compound & space group & functional & volume [Å3/atom] \\
\hline
Ga₃LaTe₄ & I422, #97 & PBE & 28.3 \\
Mo₃Ta & I4/mmm, #139 & EAM (force field) & 16.1 \\